Formula  Symmetry  Case  Method  Cleaving energy [J/m2]
NbWS4  Pmma, orthorhombic  sheet, 1-layer-thick film  PBE+D3(BJ)  0.57